{"formula": "Ni1 Pd1 Si2", "sg": "Pmn21, no. 31", "xc": "MACE-MPA-0 (machine-learned potential)", "atomic volume [A^3/atom]": 13.5}